DFT results

Task: estimate the optB88-vdW//rev-vdW-DF2 result for Pt2B (space group P63/mmc) (remark: not checked against measurements).
Answer: formation enthalpy -0.15 eV atom⁻¹

Measurements on ScB2 (P6/mmm) find a formation enthalpy of -63.3 kcal/mol, or -0.915 eV/atom (298 K).
Task: estimate the optB88-vdW//rev-vdW-DF2 result for AlB2-type scandium diboride (remark: not checked against measurements).
Answer: formation enthalpy -0.89 eV atom⁻¹